{"formula": "C on Si's site near the interface of nitrided SiO2 on the polar faces of 4H-SiC", "case": "0.7 Å into the 4H-SiC from interface 1, the Si face, (0001), of 4H-SiC against nitrided SiO2, at a site bonded to 3 C + 1 N", "xc": "HSE06", "remark": "one site in one model; a metastable level; this method missed its lab check", "ε(-1/-2) − E_VBM, a-SiO2 [eV]": 5.67, "depth of the (-1/-2) defect level below the conduction band edge of amorphous SiO2 [eV]": 1.81}